DFT results

When MgRbBO3 in P213 is calculated with DFT (r2SCAN), the centroid of the Rb-projected phonon DOS is 96 cm^-1, the centroid of the Mg-projected phonon DOS is 302 cm^-1, the centroid of the B-projected phonon DOS is 923 cm^-1 and the centroid of the O-projected phonon DOS is 466 cm^-1. When DyMoB4 in Pbam is calculated with DFT (r2SCAN), the centroid of the Dy-projected phonon DOS is 141 cm^-1, the centroid of the Mo-projected phonon DOS is 250 cm^-1 and the centroid of the B-projected phonon DOS is 609 cm^-1. When Nd2LiHO3 in Immm is calculated with DFT (r2SCAN), the centroid of the Li-projected phonon DOS is 481 cm^-1, the centroid of the Nd-projected phonon DOS is 143 cm^-1, the centroid of the O-projected phonon DOS is 362 cm^-1 and the centroid of the H-projected phonon DOS is 1066 cm^-1. When SrAg2RhF8 in P2/m is calculated with DFT (r2SCAN), the average phonon wavenumber is 234 cm^-1, the ΘD from the first moment of the phonon DOS is 448 K, the widest gap in the phonon density of states is 87 cm^-1, the E_ZPE is 43.4 meV per atom and the cV(298 K) is 0.471 kJ/(kg K). We ran r2SCAN+rVV10 on ordered CdTe0.75Se0.25 in P-43m and found that its centroid of the Cd-projected phonon DOS is 96 cm^-1, its centroid of the Te-projected phonon DOS is 109 cm^-1 and its centroid of the Se-projected phonon DOS is 141 cm^-1. We ran DFT (r2SCAN) on Rh2P in Fm-3m and found that its centroid of the Rh-projected phonon DOS is 185 cm^-1 and its centroid of the P-projected phonon DOS is 319 cm^-1. When rock-salt LaAs is calculated with r2SCAN+rVV10, the centroid of the La-projected phonon DOS is 110 cm^-1 and the centroid of the As-projected phonon DOS is 138 cm^-1. When Cu3AgF6 in C2/m is calculated with DFT (r2SCAN), the average phonon wavenumber is 210 cm^-1, the ΘD from the first moment of the phonon DOS is 403 K, the widest gap in the phonon density of states is 0 cm^-1, the E_ZPE is 39.1 meV per atom and the cV(298 K) is 0.544 kJ/(kg K). When Re7U4Si6 in Im-3m is calculated with DFT (r2SCAN), the centroid of the U-projected phonon DOS is 111 cm^-1, the centroid of the Re-projected phonon DOS is 145 cm^-1 and the centroid of the Si-projected phonon DOS is 332 cm^-1. We ran DFT (r2SCAN) on carlfriesite (CaTe3O8) and found that its centroid of the Ca-projected phonon DOS is 209 cm^-1, its centroid of the Te-projected phonon DOS is 204 cm^-1 and its centroid of the O-projected phonon DOS is 437 cm^-1. We ran r2SCAN+U on kotoite-type Ni3B2O6 and found that its centroid of the Ni-projected phonon DOS is 222 cm^-1, its centroid of the B-projected phonon DOS is 880 cm^-1 and its centroid of the O-projected phonon DOS is 525 cm^-1. We ran DFT (r2SCAN) on BiGd6O12 in R-3 and found that its centroid of the Gd-projected phonon DOS is 131 cm^-1, its centroid of the Bi-projected phonon DOS is 161 cm^-1 and its centroid of the O-projected phonon DOS is 373 cm^-1.